First-principles data

At the r2SCAN ΔSCF on r2SCAN+rVV10 geometries level, a surface Ta atom (bonded to H and 10 Ta; level with the adsorbate-free surface's top heavy atom; one of 2 alike) beside reacted HF (split into F (on Ta) and H (on Ta)) on clean Ta(110) (coverage 0.81 per nm²) (remark: its lab check passed, but had no case like this; other products may be lower) shows a Ta 4f7/2 core-level binding energy (CLBE, Fermi-level reference, aligned to one measured peak) of 21.92 eV, an EB(Ta 4f7/2) − EB(substrate Ta 4f7/2) of 0.35 eV, a Ta 4f7/2 core-level shift excluding final-state screening, relative to the same line of the substrate of 0.43 eV and a final-state relaxation term in BE(Ta 4f7/2) − BE(substrate Ta 4f7/2) of -0.08 eV.